With r2SCAN, we obtain for LiBaGe2 in Pnma an elastic constant (C44) of 22.5 GPa, an elastic constant (C55) of 16.2 GPa and an elastic constant (C66) of 36.8 GPa.